DFT results

According to r2SCAN+rVV10, V2CoS6 in C2/m, no. 12 has a ΔE_f of -0.73 eV atom⁻¹.
According to r2SCAN, Al4Y5La in P4/mmm, no. 123 has a ΔE_f of -0.35 eV atom⁻¹.
According to r2SCAN, Li4CaB10O16(OH)4 in Pnc2 has a distance to the convex hull of 2 meV per atom, a cohesive energy (E_coh) of 5.92 eV atom⁻¹ and a mass per unit volume of 2.44 g/cm3.
At the HSE06 level, Ta4CaS8 in P6_3/mmc, no. 194 shows a calculated bandgap energy of 0.00 eV.
At the r2SCAN+U level, bonshtedtite (Na3FeCO7P) shows an average atomic basin volume of sodium from Bader analysis of 8.4 Å3, an average atomic basin volume of iron from Bader analysis of 10.1 Å3, an average atomic basin volume of carbon from Bader analysis of 3.5 Å3, an average atomic basin volume of phosphorus from Bader analysis of 2.8 Å3 and an average atomic basin volume of oxygen from Bader analysis of 15.7 Å3.
According to r2SCAN, Ag3Mg2 in Fdd2, no. 43 has a K_0 of 75 GPa.
At the r2SCAN+rVV10 level, the 121Sb Mössbauer spectrum of HgSbI3 in R-3, no. 148 shows an isomer shift (IS) at the Sb site relative to InSb of -8.31 mm/s, a Sb quadrupole coupling constant of -0.47 mm/s, a main component V_zz of the EFG tensor at Sb of 1.06 ×10²¹ V/m² and an EFG asymmetry (Sb) of 0.00.
According to r2SCAN+rVV10, RbCrSnTe3 in P21/m has a Rb 4p orbital occupancy per atom of 6.0, a Rb 4p-band center vs. VBM (occupied states) of -12.30 eV, a Cr 3d orbital occupancy per atom of 4.8, a Cr 3d-band center vs. VBM (occupied states) of -2.44 eV, a Sn 5s orbital occupancy per atom of 1.6 and a Sn 5s-band center vs. VBM (occupied states) of -7.02 eV.
At the r2SCAN level, Y2PS in P4/mmm shows an unscreened plasma energy of the conduction electrons of 5.05 eV, a lowest principal unscreened plasma frequency of 4.99 eV, a lowest bulk plasmon energy of 1.84 eV, a transparency window width above the plasmon energy of 0.00 eV, a solar energy absorption of an opaque layer of 50 % and a visible light transmittance of a 10 nm film of 74 %.
According to r2SCAN, Au2PtSc8 in C2/m, no. 12 has a shortest Sc–Au bond length of 2.70 Å and a shortest Sc–Pt bond length of 2.74 Å.
According to r2SCAN, Ni2Y3La2 in C2/m, no. 12 has a K_0 of 41 GPa.
According to r2SCAN, Sr3AgIn in Cmcm has a main component V_zz of the EFG tensor at Ag of 1.74 ×10²¹ V/m², an EFG asymmetry (Ag) of 0.36, a main component V_zz of the EFG tensor at In of 0.80 ×10²¹ V/m², an EFG asymmetry (In) of 0.80, an abs(C_Q) for In of 14.9 MHz and a position of the highest-frequency peak in the indium NQR spectrum of 2.36 MHz.
At the r2SCAN+U level, Mn2V3W(PO4)6 in P1 shows a magnetic moment of 0.00 μ_B/atom.
According to r2SCAN, Al3Nb2Y4C3 in C2/c, no. 15 has a ΔE_f of -0.52 eV atom⁻¹.
According to r2SCAN, CoNa2H5 in P4/mmm, no. 123 has an electron effective mass m* of 0.78 m0.
According to r2SCAN, SnIn5Sr6 in Cmmm, no. 65 has a reflection dip wavelength λ_dip of 540 nm and a reflectivity at the dip of 51 %.